First-principles data

cubic Au(100)/hexagonal YCuO2(11-20) interface by r²SCAN+rVV10 => minimum interfacial distance 2.49 Å, interface dipole potential 1.48 eV
Im-3m W(100) on Pca21 ZrO2(100) by r²SCAN+rVV10 => minimum interfacial distance 1.97 Å, interface dipole potential -0.338 eV
cubic ScSb(100)/orthorhombic AlTaO4(010) interface by r²SCAN+rVV10 => minimum interfacial distance 2.21 Å, interface dipole potential 0.975 eV
cubic Au(111)/rhombohedral RbSmSe2(0001) interface by r²SCAN+rVV10 => minimum interfacial distance 3.39 Å, interface dipole potential 3.23 eV